First-principles data

With RPBE, we obtain for KTaO₃ (Pm3̄m, #221) (cubic perovskite, (110)[11̄0] shear, remaining stress components relaxed) (remark: not checked against measurements; in r2SCAN an instability sets in before the peak) an engineering shear strain γm corresponding to the stress maximum of 28 %.

With rev-vdW-DF2, we obtain for the reaction Pt(CH3)2(CO)2* → Pt(CH3)(CO)2* + CH3* on Si-terminated PtSi(011) (axes b < a < c) precovered with 5.7 I per nm² (1.58 nm² cell) (remark: this method missed its lab check on clean surfaces' barriers; the surface itself rearranges; the layer rearranges into a higher form than its reference, and a lower one may exist) an ETS − EIS, with the adsorbed reactant as initial state of 1.72 eV and an Ea,app (from the gas-phase reactant) of 1.30 eV.

Calculations on a single H trapped at an O vacancy in amorphous In–Nb–O with an In:Nb cation ratio of 5:1 (average over sites) with r2SCAN meta-GGA (remark: a learned potential made the glass; not checked against measurements) yield an energy of reaction per H for incorporation of H from H₂ gas into the vacancy, q = 0 before and +1 after filling, EF at CBM (negative = exothermic) of -0.44 eV and an energy of reaction per H for incorporation of H from H₂ gas into the vacancy, q = +2 before and +1 after filling, EF at CBM (negative = exothermic) of 0.07 eV.

Calculations on Se on Si's site near the interface of pseudomorphic Si0.75Ge0.25 on Si(001) (2.0 Å into the Si from interface 1, at a site bonded to 4 Si) with HSE06 hybrid DFT (remark: one site in one model) yield a net spin polarization N↑ − N↓ in charge state 0 of 0.00 μ_B, a Se–Si bond length, the shortest bond of the Se atom, in charge state 0 of 2.519 angstrom and an atomic charge of Se in the intrinsic atomic orbital basis, charge state 0 of -0.04 e.

With optB86b-vdW on r²SCAN geometries, we obtain for Sc migration by the vacancy mechanism in CuAl2 (I4/mcm) (on Al's site, paired with a vacancy of Al) (remark: not checked against measurements; an upper bound; activation energies built on it missed their lab check) a migration energy in the (110) plane of 1.59 eV, an Em (3D), upper bound of 2.28 eV and an energy of the highest solute–vacancy exchange transition state above the lowest-energy solute–vacancy pair of 1.43 eV.

Calculations on a Co interstitial in LiNbO3-type LiTaO₃ with HSE06 hybrid DFT (remark: a lower state may be missing; less sure for a partly filled d or f shell; the host's gap is unsure; this method missed its lab check) yield a (4+/3+) charge transition level above the VBM of 0.98 eV, a (4+/3+) charge transition level below the CBM of 4.45 eV, a (3+/2+) charge transition level above the VBM of 2.35 eV, a (3+/2+) charge transition level below the CBM of 3.08 eV, a (2+/+) charge transition level above the VBM of 3.89 eV and a (2+/+) charge transition level below the CBM of 1.54 eV.

Calculations on the reaction MnI* + Cl* → Mn vacancy + MnClI(g) at a top Mn atom (originally bonded to 5 Cl) on (101̄4)-oriented MnCl₂ surface (1.58 nm² slab cell) with rev-vdW-DF2//r²SCAN+rVV10 (remark: not checked against measurements) yield an E_des of the etch product of 2.31 eV.

Calculations on a Hf atom (in C4H12HfN2; bonded to 2 N, and to 3 O of the surface) of the adsorbed product of the step O-H* + O-Hf(NMe2)3* → (O)2Hf(NMe2)2* + HNMe2 (earlier: Hf(NMe2)4 binds at O-H and loses NMe2 as HNMe2) on amorphous Ta2O5 with 4.7 OH per nm² (coverage 0.79 per nm²) with PBEsol ΔSCF on r²SCAN+rVV10 geometries (remark: not checked against measurements; one small patch, and a learned potential made the glass; the surface is metastable, as it has a lower form; the product may have lower forms; less sure for a transition metal in a compound) yield a Hf 4f7/2 BE shift vs. Hf coordinated by 4 N in a free TDMAH molecule of 0.26 eV.

Calculations on Nb migration by the vacancy mechanism in Ni2Al3 (P-3m1) (on Al's site, paired with a vacancy of Al) with r2SCAN meta-GGA (remark: a structure wasn't relaxed in its final electronic state) yield a QTAIM (Bader) net atomic charge of Nb at the saddle point of 1.07 e, a magnetic moment of Nb at the transition state of 0 μ_B, a relaxation volume ΔV_rel at the transition state of 3.3 Å^3, a nearest niobium-nickel distance at the transition state of 2.43 angstrom and a nearest niobium-aluminum distance at the transition state of 2.82 angstrom.

With HSE06 hybrid DFT, we obtain for a P–Ga defect pair (P_N–Gaᵢ) in hexagonal GaN (spin state with total moment 0 μB for defect charge +3 and 1 μB for defect charge +2, metastable form of the defect at charge +3) (remark: one charge is never the lowest (negative U); such barriers missed their lab check, and real ones can be far lower) a Marcus barrier height for electron trapping at the defect with charge +3 of 0.10 eV, a classical barrier for hole capture at charge state +2 (configuration-coordinate diagram) of 0.47 eV and an activation barrier for capture of a hole at charge +2, Marcus model of 0.38 eV.

With optB88-vdW//rev-vdW-DF2, we obtain for adsorbed CH₃O on Me-amd-precovered (2.5 nm⁻²) Rh(111) (1.57 nm² cell, Me-amd: N,N'-dimethylacetamidinate) (remark: the same calculation in rev-vdW-DF2 missed its lab check on clean surfaces) an E_f [CH₄(g)/H₂O(g)/H₂(g) reference] of 0.80 eV.

With r²SCAN+rVV10, we obtain for a free-standing (100) film of 6 cation layers cut from polar orthorhombic (Pca21) ZrO2 (polar axis c, 1×2 cell, bare, doped with 2 N for O and 1 O vacancy per 51 Å² cell, dopants in the second cation layer) (remark: not checked against measurements; the doped film is only metastable) a mean change on doping in the bond vectors of cation layer 1, counted from the face near the dopants of 0.60 angstrom, a mean change on doping in the bond vectors of cation layer 2, counted from the face near the dopants of 0.49 angstrom, a mean change on doping in the bond vectors of cation layer 3, counted from the face near the dopants of 0.18 angstrom, a mean change on doping in the bond vectors of cation layer 4, counted from the face near the dopants of 0.07 angstrom, a mean change on doping in the bond vectors of cation layer 5, counted from the face near the dopants of 0.04 angstrom and a mean change on doping in the bond vectors of cation layer 6, counted from the face near the dopants of 0.02 angstrom.

Calculations on the homogeneous gas-phase protolytic reaction between WOCl₂I₂ and HI producing WOClI₃ and HCl with r²SCAN-D4//ωB97X-D3(BJ) (remark: the same calculation in ωB97M-V missed its lab check on transition metals' reaction enthalpies) yield a ΔH of reaction at 298 K of 13.1 kJ/mol.

Calculations on the reaction [Co(C₆H₅O₇)(H₂O)₃](aq) ⇌ [Co(C₆H₄O₇)(H₂O)₃]⁻(aq) + H⁺(aq) (ligand, in any protonation state: citrate) with PBE0-D3(BJ)/SMD//B3LYP-D4 with no outer waters and a literature proton hydration energy (remark: the same calculation in ωB97M-V/SMD missed its lab check; the method's mean absolute error on like measurements is 4.1 log units) yield an acid ionization constant (pK_a) at 25 °C of 8.8.

Calculations on the reaction Ti(N(CH3)2)2Cl2* → Ti(CH3NCH2)(N(CH3)2)Cl2* + H* on Al-terminated Al3Ti(110) precovered with 2.9 CH3CH(CH2)CH3 per nm² (slab cell with a surface area of 1.4 nm²) with optB88-vdW//rev-vdW-DF2 (remark: the same calculation in rev-vdW-DF2 missed its lab check on clean surfaces' barriers; the layer rearranges into a higher form than its reference, and a lower one may exist; the search may have missed a lower arrangement of the layer) yield an ETS − EIS, with the adsorbed reactant as initial state of 1.62 eV, an Ea,app (from the gas-phase reactant) of 0.36 eV and a difference in gas-referenced transition-state energy between the covered and clean surfaces (covered − clean) of 0.92 eV.

With r2SCAN meta-GGA, we obtain for Au in the Σ5 (001) twist grain boundary of BCC Mo (one solute per 0.99 nm² of boundary area) (remark: not checked against measurements) a solute energy at the fracture surface, left in place after cleavage, relative to substitutional solution in bulk Mo (negative = segregates) of -2.51 eV.